First-principles data

Compound & Space group & Theory & Volume [Å³/atom] \\
\hline
Cu6AmO8Cl & Fm-3m & r2SCAN+U & 12.4 \\